DFT results

crystal	symmetry	system	theory	tensile surface stress averaged over directions [N/m]
AsBi2Te(10-14) surface	R-3m, no. 166	outermost layer Bi, subsurface AsTe	r2SCAN+rVV10	0.3